DFT results

ordered GaSb0.125As0.875 (F-43m), Cu interstitial
functional: a hydrogen-like model (on r²SCAN's band mass)
remark: a hydrogen-like estimate
depth of the donor charge transition level from the CBM: 0.01 eV
energy separation between the deepest defect level and the nearest band edge: 0.01 eV

In6MoO12 (R-3), Cl interstitial
functional: r²SCAN, against HSE06's band edges
depth of the donor charge transition level from the CBM: 2.17 eV
energy separation between the deepest defect level and the nearest band edge: 1.50 eV
defect acceptor level above the valence band edge: 1.50 eV

Zr2ON2 (C2/m), Sc incorporated on the Zr sublattice
functional: r²SCAN, against HSE06's band edges
depth of the donor charge transition level from the CBM: 2.10 eV
energy separation between the deepest defect level and the nearest band edge: 0.79 eV
dopant acceptor level above the VBM: 0.79 eV

wurtz-stannite Cu2MgSiS4, Fe interstitial
functional: r²SCAN, against HSE06's band edges
depth of the donor charge transition level from the CBM: 1.40 eV
defect acceptor level above the valence band edge: 2.66 eV
energy separation between the deepest defect level and the nearest band edge: 1.40 eV

MgCdZn2Se4 (I-42m), interstitial Al
functional: r²SCAN+rVV10, against HSE06's band edges
depth of the donor charge transition level from the CBM: 0.21 eV
energy separation between the deepest defect level and the nearest band edge: 0.82 eV

Cu2CdSnSe2S2 (C2), H interstitial
functional: a hydrogen-like model (on r²SCAN's band mass)
remark: a hydrogen-like estimate
depth of the donor charge transition level from the CBM: 0.01 eV
energy separation between the deepest defect level and the nearest band edge: 0.01 eV

boron carbide (Cm), Ti incorporated on the B sublattice
functional: r²SCAN, against HSE06's band edges
depth of the donor charge transition level from the CBM: 1.29 eV
defect acceptor level above the valence band edge: 2.73 eV
energy separation between the deepest defect level and the nearest band edge: 1.29 eV

MgTa2N4 (Cmcm), Ni interstitial
functional: r²SCAN, against HSE06's band edges
depth of the donor charge transition level from the CBM: 0.55 eV
energy separation between the deepest defect level and the nearest band edge: 0.63 eV

zinc silicate-IV, Li interstitial
functional: a hydrogen-like model (on r²SCAN's band mass)
remark: a hydrogen-like estimate
depth of the donor charge transition level from the CBM: 0.08 eV
energy separation between the deepest defect level and the nearest band edge: 0.08 eV

Cu2CdSiS4 (Pmn2_1), F interstitial
functional: r²SCAN, against HSE06's band edges
depth of the donor charge transition level from the CBM: 2.06 eV
defect acceptor level above the valence band edge: 0.28 eV
energy separation between the deepest defect level and the nearest band edge: 0.28 eV

Ca3SbBO3 (P6_3/mmc), Ag interstitial
functional: r²SCAN, against HSE06's band edges
depth of the donor charge transition level from the CBM: 0.86 eV
defect acceptor level above the valence band edge: 2.23 eV
energy separation between the deepest defect level and the nearest band edge: 0.86 eV

calcium gallate (P2_1/c), Pd incorporated on the Ga sublattice
functional: r²SCAN, against HSE06's band edges
depth of the donor charge transition level from the CBM: 2.86 eV
defect acceptor level above the valence band edge: 3.40 eV
energy separation between the deepest defect level and the nearest band edge: 2.02 eV

Ti9SnO20 (C2/m), Ru incorporated on the Ti sublattice
functional: r²SCAN, against HSE06's band edges
depth of the donor charge transition level from the CBM: 1.78 eV
defect acceptor level above the valence band edge: 2.26 eV
energy separation between the deepest defect level and the nearest band edge: 1.66 eV

Al2CS (I-42d), P incorporated on the S sublattice
functional: r²SCAN, against HSE06's band edges
depth of the donor charge transition level from the CBM: 2.50 eV

Sc4Hf3O12 (P-1), Ni interstitial
functional: r²SCAN, against HSE06's band edges
depth of the donor charge transition level from the CBM: 1.92 eV
defect acceptor level above the valence band edge: 4.88 eV
energy separation between the deepest defect level and the nearest band edge: 2.10 eV

Cd2OS (I-42d), Cd vacancy
functional: r²SCAN, against HSE06's band edges
depth of the donor charge transition level from the CBM: 0.27 eV
defect acceptor level above the valence band edge: 1.28 eV
energy separation between the deepest defect level and the nearest band edge: 0.40 eV

ZnTiN2 (Pna21), Sc on Ti's site
functional: r²SCAN, against HSE06's band edges
depth of the donor charge transition level from the CBM: 3.04 eV
defect acceptor level above the valence band edge: 0.51 eV
energy separation between the deepest defect level and the nearest band edge: 0.51 eV

Zn3Mo2O9 (P2_1/m), Se interstitial
functional: r²SCAN, against HSE06's band edges
depth of the donor charge transition level from the CBM: 2.75 eV
defect acceptor level above the valence band edge: 2.96 eV
energy separation between the deepest defect level and the nearest band edge: 1.74 eV

Sr3Ga3Ge2SbO14 (P321), interstitial Cu
functional: r²SCAN, against HSE06's band edges
depth of the donor charge transition level from the CBM: 0.52 eV
energy separation between the deepest defect level and the nearest band edge: 2.47 eV
defect acceptor level above the valence band edge: 4.52 eV

Mg3ZnTe4 (P-43m), Sn on Te's site
functional: r²SCAN+rVV10, against HSE06's band edges
depth of the donor charge transition level from the CBM: 1.96 eV
defect acceptor level above the valence band edge: 1.77 eV
energy separation between the deepest defect level and the nearest band edge: 1.05 eV

Ag2Al2Se3S (C2), Cr on Al's site
functional: r²SCAN, against HSE06's band edges
depth of the donor charge transition level from the CBM: 1.76 eV
defect acceptor level above the valence band edge: 1.67 eV
energy separation between the deepest defect level and the nearest band edge: 0.83 eV

La3Ga5O12 (Ia-3d), F on O's site
functional: r²SCAN, against HSE06's band edges
depth of the donor charge transition level from the CBM: 0.21 eV
energy separation between the deepest defect level and the nearest band edge: 0.21 eV

YAl3N4 (Cm), Mn incorporated on the Y sublattice
functional: r²SCAN, against HSE06's band edges
depth of the donor charge transition level from the CBM: 1.93 eV
defect acceptor level above the valence band edge: 2.44 eV
energy separation between the deepest defect level and the nearest band edge: 1.78 eV

Bi4As2Se3 (P-3m1), interstitial N
functional: r²SCAN+rVV10, against HSE06's band edges
depth of the donor charge transition level from the CBM: 0.50 eV
defect acceptor level above the valence band edge: 0.32 eV
energy separation between the deepest defect level and the nearest band edge: 0.30 eV